DFT results

crystal	space group	method	result
RbBe₄(BO₃)₃	Pnma	r²SCAN	field gradient Vzz (Rb) 6.23 ×10²¹ V/m²; field gradient's asymmetry (Rb) 0.13; quadrupole coupling size (Rb) 20.1 MHz; highest NQR line (Rb) 10.1 MHz
WFe3	Fm-3m	r²SCAN	log moment slope with log volume 1.15; hydrostatic bulk modulus 218 GPa
Sc3VC3	Cmcm	r²SCAN	elastic constant (C44) 84.1 GPa; elastic constant (C55) 80.3 GPa; elastic constant (C66) 100 GPa
scandium neptunium oxide (ScNpO₃)	Pnma	r2SCAN+U	field gradient Vzz (Sc) 0.96 ×10²¹ V/m²; field gradient's asymmetry (Sc) 0.44; quadrupole coupling size (Sc) 5.10 MHz; highest NQR line (Sc) 1.07 MHz
strontium scandium neptunium sulfide (Sr₂ScNpS₆)	P2₁/c	r²SCAN	quadrupole coupling size (Sc) 6.21 MHz; highest NQR line (Sc) 1.30 MHz
Mg₂NiPdGa₄ intermetallic	Amm2	r²SCAN	states at the Fermi level per eV per atom of its element (Ni 3d) 0.38; states at the Fermi level per eV per atom of its element (Pd 4d) 0.14; states at the Fermi level per eV per atom of its element (Ga 4s) 0.055; states at the Fermi level per eV per atom of its element (Ga 4p) 0.35
Rh₂TiIn intermetallic	P4/mmm	r²SCAN	formation energy -0.73 eV per atom
CaPdAl₃ intermetallic	Pnma	r²SCAN	reflectance (450 nm) 55 %; reflectance (550 nm) 55 %; reflectance (633 nm) 56 %; reflectance (650 nm) 56 %
SrRhSn intermetallic	C2/m	r²SCAN	elastic constant (C11) 69.0 GPa; elastic constant (C12) 41.6 GPa; elastic constant (C13) 24.8 GPa; elastic constant (C22) 100 GPa; elastic constant (C23) 23.1 GPa; elastic constant (C33) 75.7 GPa
RbAmPo₂	R-3m	r2SCAN+rVV10	electrons per atom (filled shells, Rb 4p) 6.0; band centre from the Fermi level (filled shells, Rb 4p) -11.33 eV; electrons per atom (filled shells, Am 6d) 1.9; band centre from the Fermi level (filled shells, Am 6d) -2.95 eV; electrons per atom (filled shells, Am 5f) 6.6; band centre from the Fermi level (filled shells, Am 5f) -0.63 eV
Ca2MgZn6	P-3m1	r²SCAN	interband ε2 (0.5 eV) 146; interband ε2 (0.75 eV) 99; interband ε2 (1 eV) 57; interband ε2 (1.25 eV) 34; interband ε2 (1.5 eV) 20; interband ε2 (2 eV) 9.6
magnesium mercury tin sulfide (MgHgSnS₄)	Imma	r2SCAN shifted to the HSE06 gap	refractive index at long wavelengths 2.65; electronic permittivity 7.01; refractive index at 589 nm 2.83; birefringence at long wavelengths 0.103; birefringence at 589 nm 0.166; onset of direct absorption at 1 per μm 1.51 eV
MgNi5Sb	P4/mmm	r²SCAN	formation energy -0.03 eV per atom
magnesium arsenide (Mg₃As₂)	R-3c	r²SCAN	quadrupole coupling size (As) 7.62 MHz; highest NQR line (As) 3.81 MHz
Fe₄CoPd₁₅ intermetallic	P4/mmm	r²SCAN	site moments (Co) 2.37 μB
Y₆P₅Se	C2/m	r²SCAN	plasma frequency 3.39 eV; rms Fermi velocity 7.91 ×10⁵ m/s; resistivity times mean free path 34.3 ×10⁻¹⁶ Ω m²; lowest plasma frequency 3.26 eV; highest plasma frequency 3.49 eV; resistivity times mean free path along best axis 31.8 ×10⁻¹⁶ Ω m²